First-principles data

Crystal & Symmetry & Functional & Result \\
\hline
Ga$_{5}$Ti$_{2}$Zr & I4/mmm, no. 139 & r2SCAN meta-GGA & unscreened Drude plasma energy 4.06 eV; smallest principal value of unscreened ħω_p 3.16 eV; first (lowest) plasmon energy 15.64 eV; solar absorptance of an opaque sample 45 %; light transmittance τ$_{v}$ of a 10 nm layer 19 %; width of the photon-energy range with hyperbolic dispersion 0.00 eV \\
SnGaSbO$_{6}$ & P-31c, no. 163 & r2SCAN meta-GGA & calculated bandgap energy 1.9 eV \\